| Formula | Method | Remark | log10(kf/s⁻¹) at 200 °C | log10(kf/s⁻¹) at 300 °C | log10(kf/s⁻¹) at 400 °C | log10 of the reverse rate constant in s⁻¹ at 300 °C, per site at unit coverages |
|---|---|---|---|---|---|---|
| the reaction Ru(Cp)* → Ru* + (Cp)* on Ru(10-15) | harmonic transition-state theory on r²SCAN+rVV10//rev-vdW-DF2 | the same calculation in rev-vdW-DF2 missed its lab check on barriers | 1.7 | 3.7 | 5.1 | 6.3 |